| compound | space group | system | theory | result |
|---|---|---|---|---|
| (0 1 0) Y2PdGe surface | Amm2 | 11.6 Å thick film | HSE06 | density of states within about 0.2 eV of the Fermi level 0.462 states/eV per atom |
| La5SnTe4 | I4/m | - | PBEsol | density of states within about 0.2 eV of the Fermi level 0.571 states/eV per atom; shear modulus (Hill average) 28.43 GPa; Young's modulus (Hill average) 73.52 GPa; elastic constant C11 131.8 GPa; elastic constant C12 32.51 GPa; elastic constant C13 11.60 GPa |
| (0 0 1) MnNiP surface | P4/nmm | 11.6 Å thick film | r2SCAN | density of states within about 0.2 eV of the Fermi level 0.443 states/eV per atom; spin polarisation near the Fermi level 50.72 %; largest spin moment on one atom 4.052 μB |
| Mg8Ga | I4/mmm | - | HSE06 | density of states within about 0.2 eV of the Fermi level 0.325 states/eV per atom |